Computed values

PBEsol on r2SCAN+rVV10 geometries gives a freestanding (101)-oriented tetragonal HfO2 (P42/nmc) thin film with a thickness of 6 cation layers (hkl for a 3.6 × 3.6 × 5.2 Å cell, adsorbate-free, 2 Hf → Nd substitution + 1 O vacancy per 45 Å² cell, Nd in cation layer 2 (surface = 1)) (remark: not checked against measurements; the doped film is only metastable) a solution energy (taking up hexagonal Nd2O3 and giving off monoclinic HfO2) of -0.604 eV per Nd and a dopant-induced shift in the vacuum-level step ΔE_vac (dopant side minus far side) of -1.24 eV.